Simulation summary

DFT (r2SCAN) predicts that ScNiO3 (space group Pnma) (spins alternating (001) planes) has a density of 5.269 g/cm³ and a mean distance to the nearest neighbour of 1.922 Å.